According to PBEsol on HSE06 geometries, Pd on Ga's site in zinc-blende GaAs (F-43m) (charge -1, spin 1, about C3v symmetry, nucleus: As with 3 Ga at 2.42 to 2.45 Å and 1 Pd at 2.44 Å, 2.44 Å from the atom with the most spin, mean of 3 alike) (remark: the ground state is unsure; sensitive to the k-mesh; the isotropic part lacks core polarization; in a test radical the isotropic part was over 25% off the all-electron value) has a ⁷⁵As isotropic hfcc of 110 MHz and a b(⁷⁵As) (anisotropic hf term, A∥ = a + 2b) of 28.3 MHz.